Simulation summary

crystal; case; functional; net spin on all the Ge atoms [electrons]; net spin on all the Nb atoms [electrons]
alpha-germanium; substitutional Nb atom (NbGe), at the experimental lattice, charge -1, S = 1, approximate Td symmetry; HSE06; 0.37; 1.63